Calculated properties

formula	space group	theory	formation enthalpy [eV atom⁻¹]
rhombohedral ordered AlAs0.2Sb0.8	No. 160	SG4	-0.07
triclinic ordered BaAl1.5Ga0.5O4	No. 1	MACE-MPA-0 (machine-learned potential)	-2.99
tetragonal Hg2AgBTe4	No. 82	PET-OMat-S (machine-learned potential)	0.01
rhombohedral ordered Mg0.5Cd0.5O	No. 166	RPA@r²SCAN	-2.11
tetragonal AcSBr	No. 129	r²SCAN	-2.56
hexagonal WCdN2	No. 186	r²SCAN+SOC	-0.18
monoclinic HgAg2SiSeTe3	No. 8	HSE06	-0.24
cubic SnRh3	No. 221	r²SCAN	-0.25